According to RPBE, a single Ru adatom on Cu(100) with Zn in a quarter of its top layer (remark: the same calculation in r2SCAN+rVV10 missed its lab check on metal adatoms; the added element's arrangement is assumed) has an energy change on adsorbing an isolated atom on the surface (negative if bound) of -3.257 eV.

At the r2SCAN+rVV10 level, a single Ru adatom on Ru(0001), with a full layer of H in fcc hollows (remark: this method missed its lab check on metal adatoms; the adatom is metastable, as it's lower once it enters or rearranges the surface; functionals disagree on its spin) shows an energy change on adsorbing an isolated atom on the surface (negative if bound) of -3.891 eV.

According to RPBE, a single W adatom on a pseudomorphic Nb monolayer on W(110) (remark: the same calculation in r2SCAN+rVV10 missed its lab check on metal adatoms; functionals disagree on its spin; the added element's arrangement is assumed) has an energy change on adsorbing an isolated atom on the surface (negative if bound) of -5.193 eV.

According to RPBE, a single Ge adatom on the Mo(110) surface (remark: not checked against measurements) has an energy change on adsorbing an isolated atom on the surface (negative if bound) of -4.492 eV.